{"formula": "orthorhombic MgCd2S3", "sg": "Pmn2_1", "xc": "PET-MAD-S 1.6 (machine-learned potential)", "ΔHf [eV/atom]": -1.11}
{"formula": "rhombohedral HgZn4Se2STe2", "sg": "R3m", "xc": "PBEsol", "remark": "doubtful: the cell and its end members may not have kept one structure", "E_mix (ref. HgZn4Se3Te2 and HgZn4S3Te2, both R3m) [meV atom⁻¹]": 3.541}